DFT results

When a Ti_Hf-Li_i pair in monoclinic hafnium oxide (total spin moment of 1 μB in the 0 charge state and 2 μB in the -1 charge state) is calculated with DD-r2SCAN (remark: from an extrapolated curve; such barriers missed their lab check, and real ones can be far lower), the classical e⁻ capture barrier (CCD curve crossing, q_initial = 0) is 0.04 eV.
When As on Si's site next to Cl on C's site in 4H-SiC [P63mc] (on the hexagonal site of C and the hexagonal site of Si, net spin 1 μB at charge +1 and 0 μB at charge 0) is calculated with DFT (r2SCAN) (remark: depends on the cell's size; from an extrapolated curve; such barriers missed their lab check, and real ones can be far lower), the classical thermal barrier for hole capture from the 1D configuration-coordinate model, starting charge state 0 is 1.34 eV.